DFT results

At the transition-state theory on rev-vdW-DF2//r2SCAN+rVV10 level, tetraisopropoxohafnium adsorbed on a full inhibitor layer of butanethiol (bound by BuSH → C4H9S* + ½ H2; 6.1 per nm²) on clean (110) surface of tungsten (1.48 nm² cell, gas at 10 Pa) (remark: not checked against measurements; with estimated vibrations) shows a log10 of the equilibrium fractional coverage by the intact molecule, ignoring reactions (250 °C) of -10.7.
At the ωB97M-V//r2SCAN+rVV10 level, the reaction N-H* + Hf(OtBu)4 → N-Hf(OtBu)3* + tBuOH (Hf(OtBu)4 = tetrakis(tert-butoxo)hafnium) on amorphous Si3N4 slab terminated by F (4.3 per nm²) and NH (4.3 per nm²) (1.16 nm² cell) (remark: r2SCAN+rVV10 missed its lab check on barriers; crowded by its periodic images; its edge-sharing tetrahedra may be unusually reactive; one patch of a glass that a learned potential made; the slab has a lower form) shows an activation barrier (from the adsorbed state) of 0.71 eV and a transition-state energy (relative to the separated reactants) of -0.70 eV.
At the HSE06-D3(BJ)//r2SCAN+rVV10 level, the reaction [C6H5N]H* + Y(MeCp)3 → [C6H5N]Y(MeCp)2* + MeCpH (Y(MeCp)3 = tris(methylcyclopentadienyl)yttrium) at a full inhibitor layer of aniline (bound by aniline + OH* → C6H6N* + H2O; 4.2 per nm²) on amorphous HfO2 with 6.7 OH per nm² (1.19 nm² cell) (remark: not checked against measurements; from a constrained structure, not a true saddle; one patch of a glass that a learned potential made) shows a transition-state energy (relative to the separated reactants) of 3.11 eV and an activation barrier (from the adsorbed state) of 4.02 eV.
At the optB88-vdW//r2SCAN+rVV10 level, the reaction [C4H9S]* + MoCl5 → Cl* + [C4H9S]MoCl4 at a full inhibitor layer of butanethiol (bound by BuSH → C4H9S* + ½ H2; 5.0 per nm²) on molybdenum (110) surface with an ordered (2×1) oxygen adlayer in three-fold hollows at half-monolayer coverage (1.82 nm² cell) (remark: not checked against measurements; an unconfirmed saddle) shows a transition-state energy (relative to the separated reactants) of 0.08 eV.